Formula  Case  Functional  Remark  Result
reaction Ru(C6H6)* + O* → Ru* + cyclo[CH(O)CHCHCHCHCH]* on Ru(10-15)  -  harmonic transition-state theory on r2SCAN+rVV10//rev-vdW-DF2  the same calculation in rev-vdW-DF2 missed its lab check on barriers; the saddle is only one stage's, and another may be higher; DFT didn't follow the whole path  log10 of the forward rate coefficient in s⁻¹ per surface site at 200 °C, for unit coverages of the reactants -13.3; log10 of the forward rate coefficient in s⁻¹ per surface site at 300 °C, for unit coverages of the reactants -8.9; log10 of the forward rate coefficient in s⁻¹ per surface site at 400 °C, for unit coverages of the reactants -5.8; log10 kb (s⁻¹ per site, unit coverages) at 300 °C 6.5
4H-structured GdAlO₃  under stress-free conditions  HSE06 on r2SCAN+rVV10 geometries  not checked against measurements; the 4H hexagonal cell's phonons weren't tested  energy with the perovskite phase taken as zero 525.2 meV per formula unit
dissociation of adsorbed Mo(CH₃C(O)CHC(CH₂)O)(acac) into Mo(acac)* and CH₃C(O)CHC(CH₂)O* on Mo(321)  acac: acetylacetonate  harmonic transition-state theory on optB88-vdW//rev-vdW-DF2  the same calculation in rev-vdW-DF2 missed its lab check on barriers; the barrier may be too low, as DFT didn't follow the whole path  log₁₀ of the forward rate constant kf (s⁻¹) at 200 °C -4.0; log₁₀ of the forward rate constant kf (s⁻¹) at 300 °C -0.9; log₁₀ of the forward rate constant kf (s⁻¹) at 400 °C 1.3; log10 kb (s⁻¹ per site, unit coverages) at 300 °C -6.3
Si(100)-(2×1)-H with singly H-terminated dimer atoms  reaction Si-H* + SiCl4 → Si-SiCl3* + HCl (ligand exchange on a hydrogen-ended surface), in-plane supercell area 1.18 nm²  RPBE//r2SCAN+rVV10  not checked against measurements  barrier height referenced to the adsorbed state 2.44 eV; saddle-point energy relative to the separated reactants 2.71 eV; energy barrier of the reverse surface reaction, from adsorbed products 1.84 eV; overall barrier height, largest energy difference between any state and a later, higher one, counting desorption 2.71 eV
amorphous In-Zn oxide (In:Zn = 1:3)  Zn atom (bonded to 4 O; 3.70 Å from the defect) at an O vacancy (charge +2; the missing O was bonded to 4 Zn; nearest metals Zn at 2.4 Å, Zn at 2.5 Å, Zn at 2.5 Å, Zn at 2.6 Å and Zn at 2.8 Å)  LAK on r2SCAN geometries  such values missed their lab check; a learned potential made the glass  ⁶⁷Zn quadrupole coupling constant (C_Q) 16.6 MHz
gas-phase reaction RuCpEt(CO)2 → RuCpH(CO)2 + C2H4  -  ωB97M(2)//PBE0-D3(BJ)  not checked against measurements  enthalpy of reaction at 298 K 68.0 kJ/mol
a-In–Ga–Zn–O with cation ratio In:Ga:Zn = 1:4:1  O atom (bonded to 1 In and 2 Ga; 3.94 Å from the defect) at an O vacancy (charge +2; the missing O was bonded to 2 In and 1 Ga; nearest metals Ga at 2.2 Å, In at 2.5 Å, In at 2.6 Å, Ga at 3.1 Å and In at 3.4 Å)  DFT-r2SCAN  not checked against measurements; a learned potential made the glass; without the cell's charged background, about 0.2 eV higher per unit of positive charge; with the core hole its sign may differ  initial-state contribution to the O 1s binding energy shift from the average over O atoms in the defect-free film -0.15 eV; initial-state ΔBE(O 1s) vs. the same atom without the defect -0.04 eV
180° domain wall on (010) in polar orthorhombic (Pca21) Hf₀.₉₆₄Y₀.₀₁₈Nb₀.₀₁₈O₂  tetragonal component switched, polar layers matched across the boundary, locally orthorhombic Pbca, one sample of random alloy disorder on 168 sites  r2SCAN+rVV10  -  a_single-domain 5.234 Å; lattice constant b (of a single domain) 5.023 Å; lattice parameter c of a single domain 5.048 Å
Ge (Fd-3m) with Bi on 1.56% of the Ge sites (6.8×10²⁰ cm⁻³)  periodic array of neutral dopants, at the undoped r2SCAN lattice, no spin-orbit coupling, conduction band edge taken at L  TASK on r2SCAN geometries  not checked against measurements; the sampled k-points may miss some valleys  EF relative to the CB edge (undoped host, equal number of excess electrons, jellium countercharge) 0.419 eV
N on O's site in amorphous InGaZnO4  at an O site originally bonded to Zn at 1.91 Å, In at 2.09 Å, In at 2.18 Å, In at 2.27 Å, Fermi level at the conduction band minimum, against ½N2 and ½O2  DFT-r2SCAN  a learned potential made the glass; not checked against measurements, and a related check on crystals missed; a single hole may be bound too weakly; one site in one model  energy of formation for charge state 0 4.77 eV
dissociation of ZrS₂ into ZrS and S in the gas phase  -  r2SCAN-D4//ωB97X-D3(BJ)  not checked against measurements; a ground state's spin is unsure  bond dissociation energy at 0 K 5.20 eV
ionizing collision of an electron with a free CH₂CN molecule producing CHCN + H⁺ + 2e  parent molecule: cyanomethyl radical  B2GP-PLYP-D3(BJ)//ωB97X-D3(BJ)  not checked against measurements; spin-contaminated  thermodynamic energy threshold E_thr at 0 K 18.03 eV